First-principles data

## CdSnO3 (R32)
MACE-MPA-0 (machine-learned potential) results
incompressibility: 138 GPa
expt.: CdSnO3 (phase not stated): bulk modulus = 185 GPa

## monoclinic AsGaInN (Cm)
MACE-MPA-0+D3(BJ) (machine-learned potential) results
incompressibility: 61 GPa

## Ni7Au (Fm-3m), on the lattice of CuNi7
MACE-MPA-0 (machine-learned potential) results
incompressibility: 288 GPa

## ScInO3 (R32)
DFT (PBE) results
incompressibility: 163 GPa

## L12 Ag3Au, on the lattice of Ag3In
WC results
incompressibility: 93 GPa

## orthorhombic Fe3Ni5Pt8 (Amm2)
EAM (force field) results
incompressibility: 213 GPa

## ZrGa2-type Al2Ti
PET-OMat-S (machine-learned potential) results
incompressibility: 105 GPa

## hexagonal Al2BLa (P6222)
SevenNet-l3i5 (machine-learned potential) results
incompressibility: 71 GPa

## Mn2NiZnAl4 (Pmmm)
SevenNet-0 (machine-learned potential) results
incompressibility: 128 GPa

## V2TaMoO8 (Cmmm)
SevenNet-0 (machine-learned potential) results
incompressibility: 184 GPa

## K3SI (R3)
PBE+D3(BJ) results
incompressibility: 13 GPa

## L12 In3Y
DFT (PBEsol) results
incompressibility: 63 GPa